Simulation summary

## (CH₃)₃CNH₂(ads) on Rh(111) with an initial EtCp coverage of 1.9 per nm², 1.57 nm² of surface per periodic cell
rev-vdW-DF2 results
Bader charge on the adsorbate (net): 0.13 e
ΔΦ (after minus before adsorption): -0.29 eV
highest unscaled harmonic adsorbate frequency ω_max: 3339 cm^-1

## AlI₃(ads) on Al₃Sc(111) (Al/Sc-terminated, precovered with Cp at 3.0 × 10¹⁴ cm⁻²), 2.03 nm² of surface per periodic cell
rev-vdW-DF2 results
remark: an adsorbed state may be short-lived; may include a further rebuilding of the surface
Bader charge on the adsorbate (net): -0.04 e
ΔΦ (after minus before adsorption): 0.70 eV
highest unscaled harmonic adsorbate frequency ω_max: 381 cm^-1

## SiHI₂ adsorbed on Si-terminated TaSi₂(10-12) precovered with 6.5 I per nm², 1.53 nm² of surface per periodic cell
rev-vdW-DF2 results
remark: the surface itself rearranges; the layer rearranges into a higher form than its reference, and a lower one may exist; the search may have missed a lower arrangement of the layer
Bader charge on the adsorbate (net): -0.10 e
ΔΦ (after minus before adsorption): -0.05 eV
highest unscaled harmonic adsorbate frequency ω_max: 2108 cm^-1

## surface-bound CH₃C(CH₃)NC(CH₃)NCH(CH₂)CH₂ on aluminum-terminated NiAl(100)
rev-vdW-DF2 results
Bader charge on the adsorbate (net): -3.05 e
ΔΦ upon adsorption (1 adsorbate per 1.49 nm²): -0.56 eV
highest unscaled harmonic adsorbate frequency ω_max: 3082 cm^-1

## CH3CHI adsorbed on Mo(110) precovered with 5.3 I per nm², 1.12 nm² cell
rev-vdW-DF2 results
remark: the layer rearranges into a higher form than its reference, and a lower one may exist
Bader charge on the adsorbate (net): -0.43 e
ΔΦ (after minus before adsorption): -0.12 eV
highest unscaled harmonic adsorbate frequency ω_max: 3014 cm^-1

## IrCl(CO)3 adsorbed on Si-terminated IrSi(011) (axes b < a < c) precovered with 3.8 N(CH3)2 per nm², 1.57 nm² of surface per periodic cell
rev-vdW-DF2 results
remark: it may split as it lands
Bader charge on the adsorbate (net): -1.51 e
ΔΦ (after minus before adsorption): 0.44 eV
highest unscaled harmonic adsorbate frequency ω_max: 1960 cm^-1

## AsH3 adsorbed on Si(110), with one H on each top Si atom, coverage 0.80 per nm², intact
r2SCAN+rVV10 results
Bader charge on the adsorbate (net, positive for electron loss): 0.00 e
ΔE_vac on adsorption: 0.00 eV

## Co(cyclo[C(CHCH3)CHCHCHCH]) adsorbed on Co/Si-terminated CoSi2(110)
rev-vdW-DF2 results
remark: the surface itself rearranges
Bader charge on the adsorbate (net): -1.42 e
ΔΦ upon adsorption (1 adsorbate per 1.21 nm²): -0.82 eV
highest unscaled harmonic adsorbate frequency ω_max: 3092 cm^-1

## Al(CH₃)₂ on Al/Ir-terminated IrAl(110) with 9.8 preadsorbed F atoms/nm², 1.02 nm² of surface per periodic cell
rev-vdW-DF2 results
remark: the surface itself rearranges; an adsorbed state may be short-lived; the layer has a lower arrangement that the search missed; the search may have missed a lower arrangement of the layer; may include a further rebuilding of the surface
Bader charge on the adsorbate (net): 0.94 e
ΔΦ (after minus before adsorption): -0.81 eV
highest unscaled harmonic adsorbate frequency ω_max: 3013 cm^-1

## Al(CH₃) adsorbate on D0₂₃-type ZrAl₃(110), Al termination
rev-vdW-DF2 results
Bader charge on the adsorbate (net): 0.16 e
ΔΦ upon adsorption (1 adsorbate per 1.47 nm²): -0.05 eV
highest unscaled harmonic adsorbate frequency ω_max: 3022 cm^-1

## Ru(EtCp)(dmpd) adsorbed on Ru(0001) precovered with 7.5 CO per nm², 1.59 nm² cell, dmpd: 2,4-dimethylpentadienyl
rev-vdW-DF2 results
Bader charge on the adsorbate (net): 0.53 e
ΔΦ (after minus before adsorption): -1.69 eV
highest unscaled harmonic adsorbate frequency ω_max: 3146 cm^-1

## NF₃ adsorbate on a clean GaN(10-10) substrate, undissociated, 1.01 molecules/nm²
r2SCAN+rVV10 results
remark: at best metastable, as a reacted form is lower in r2SCAN+rVV10
Bader charge on the adsorbate (net, positive for electron loss): 0.00 e
ΔE_vac on adsorption: -0.32 eV

## CoCp2 adsorbed on bare Pd(111), undissociated, 0.95 molecules/nm²
r2SCAN+rVV10 results
remark: partly dissociated, with a bond stretched by over 18%
Bader charge on the adsorbate (net, positive for electron loss): 0.23 e
change in surface work function due to the adsorbate: -1.24 eV
adsorbate spin magnetic moment from Hirshfeld partitioning (absolute value): 2.09 μB

## Ti(NMe2)4 adsorbed on bare β-Si3N4(0001), undissociated, 0.67 molecules/nm²
r2SCAN+rVV10 results
remark: the surface is metastable, as it has a lower form; at best metastable, as a reacted form is lower in r2SCAN+rVV10
Bader charge on the adsorbate (net, positive for electron loss): -0.25 e
ΔE_vac on adsorption: -2.32 eV

## RhF₆ on the Si-terminated RhSi(011) surface (MnP type, axes b < a < c) with a precoverage of 7.6 I per nm², 1.58 nm² of surface per periodic cell
rev-vdW-DF2 results
remark: the layer rearranges into a higher form than its reference, and a lower one may exist
Bader charge on the adsorbate (net): -2.36 e
ΔΦ (after minus before adsorption): 1.00 eV
highest unscaled harmonic adsorbate frequency ω_max: 592 cm^-1

## hexafluoroacetylacetone (enol) adsorbed on bare monoclinic HfO2(001), undissociated, 0.95 molecules/nm²
r2SCAN+rVV10 results
remark: the surface is metastable, as it has a lower form; at best metastable, as a reacted form is lower in r2SCAN+rVV10; a bond of the surface opens
Bader charge on the adsorbate (net, positive for electron loss): -0.25 e
ΔE_vac on adsorption: -0.26 eV